First-principles data

Formula	Space group	System	Method	Mean distance from Bi to its 8 nearest neighbours [Å]
Li6BiSb	Pmmn	2 + 2 superlattice	DFT-PBEsol	2.861
HgBi$_{2}$F$_{8}$	C2/m	-	DFT (r2SCAN)	2.411